First-principles data

Q: What does DFT-r2SCAN give for YAlO₃ (yttrium orthoaluminate) in Imma, #74?
A: The D_calc is 5.385 g cm⁻³, the average nearest-neighbour interatomic distance is 1.956 Å, the a is 5.202 Å, the b-axis length is 7.412 Å, the unit-cell edge length c is 5.243 Å and the average Y-site bond length (12 nearest neighbors) is 2.629 Å.
Measurements on YAlO3 (Pnma) find a density of 5.37 g/cm³ (298 K, Ce-activated).